At the LAK on r2SCAN geometries level, an In atom (with a share of the trapped electrons; neighbours O at 2.05, 2.10, 2.15 and 2.22 Å; nearest metal In at 2.81 Å; 5.82 Å from the defect) at an O vacancy holding one H (charge -1; as H on metal; the missing O was bonded to 2 Ga and 1 Zn; nearest metals Ga at 1.8 Å, Zn at 2.0 Å, Ga at 2.8 Å, Zn at 3.1 Å and Zn at 3.6 Å) in InGaZnO4 (amorphous, low density, 5.24 g/cm³) (remark: such values missed their lab check, which had only other elements; a learned potential made the glass; it may ionize in a larger cell; metals trap two of the electrons, and in HSE06 such forms are almost never as stable as charge +1; the sign means little, as η is near 1) shows a quadrupole coupling C_Q of ¹¹⁵In of -188 MHz and a field-gradient asymmetry η of 0.94.